Computed values

## free-standing (-111) slab of monoclinic (P21/c) HfO2 with 5 cation layers, ε∥ = +1.5% (biaxial), no surface passivation
one-shot HSE06 on r2SCAN+rVV10 orbitals and geometries results
remark: not checked against measurements; the k-mesh can miss a band edge
mean ionization potential (IP) of the top and bottom surfaces: 7.53 eV
electron affinity χ (two-surface average): 2.05 eV
calculated band gap Eg (counting any surface states): 5.48 eV

## free-standing (100) slab of monoclinic (P21/c) Hf0.5Zr0.5O2 with 6 cation layers, Hf/Zr in alternate layers, double-sided adsorption, 1 HF per side, cell area 27 Å²
one-shot HSE06 on r2SCAN+rVV10 orbitals and geometries results
remark: not checked against measurements; sensitive to the arrangement of H; the k-mesh can miss a band edge
mean ionization potential (IP) of the top and bottom surfaces: 9.06 eV
electron affinity χ (two-surface average): 3.46 eV
calculated band gap Eg (counting any surface states): 5.60 eV

## a free-standing (100) film of 8 cation layers cut from tetragonal (P42/nmc) ZrO2, indexed on a 3.6 × 3.6 × 5.2 Å cell, with 3 × (O replaced by NH) on each face per 37 Å² cell
one-shot HSE06 on r2SCAN+rVV10 orbitals and geometries results
remark: this method missed its lab check; it may have no barrier to the lower form; sensitive to the arrangement of H; only metastable; the k-mesh can miss a band edge
depth of the bulk valence band maximum below the higher of the two surface vacuum levels: 6.42 eV
ionization energy (IE) from the bulk VBM to the lower of the two faces' vacuum levels: 6.33 eV

## 6-cation-layer brookite TiO2(100) slab in vacuum, orientation given for a 9.2 × 5.4 × 5.1 Å bulk cell, each surface carrying 1 adsorbed H2O per 28 Å²
HSE06 on r2SCAN+rVV10 geometries results
remark: not checked against measurements; sensitive to the arrangement of H; the k-mesh can miss a band edge
mean ionization potential (IP) of the top and bottom surfaces: 8.25 eV
electron affinity χ (two-surface average): 4.39 eV
calculated band gap Eg (counting any surface states): 3.86 eV